compound  space group  method  remark  result
tetragonal O2SnZn  P4/nmm  RPBE  -  calculated energy band gap 0.0 eV
Hf2Zr3NbN6  P3m1  DFT-PBEsol  -  formation energy from the elements -1.8 eV atom⁻¹
InSbI6  R3  PBE+D3(BJ)  -  effective mass of electrons 0.89 m_e
trigonal AlB5N6  P3m1  DFT-PBE  -  lattice parameter a 2.654 Å; length of lattice vector c 13.21 Å; calculated density 3.403 g/cm3; average nearest-neighbour interatomic distance 1.582 Å; shortest center-to-vertex distance in the Al coordination polyhedron 1.741 Å; longest Al–neighbour distance in the first coordination sphere 1.909 Å
Fe  Fm-3m  WC  -  density of electronic states g(E) within roughly 0.2 eV on either side of the Fermi level 1.609 states/eV per atom; mean Fermi speed 3.787 10⁵ m/s
Ta  Fm-3m  DFT-PBE  doubtful: the cell is unstable against strain in DFT  single-crystal elastic constant C11 110.8 GPa; single-crystal elastic constant C12 229.2 GPa; single-crystal elastic constant C44 60.84 GPa
Zn4ZrN2As2  P4/mmm  DFT-PBE  doubtful  density of electronic states g(E) within roughly 0.2 eV on either side of the Fermi level 0.122 states/eV per atom
rhombohedral GeRu4Si3  R3  revPBE  -  calculated energy band gap 0.2 eV
monoclinic As4CSr2Zr  C2/m  DFT-PBE  -  density of electronic states g(E) within roughly 0.2 eV on either side of the Fermi level 0.509 states/eV per atom
cubic HfO6Pb2Zr  Fm-3m  DFT-PBE  -  atomic volume 15 Å³/atom
cubic BiCl6Rb2Tl  Fm-3m  DFT-PBE  -  atomic volume 38 Å³/atom
Zr3TaC4  Pm-3m  AM05  -  density of electronic states g(E) within roughly 0.2 eV on either side of the Fermi level 0.213 states/eV per atom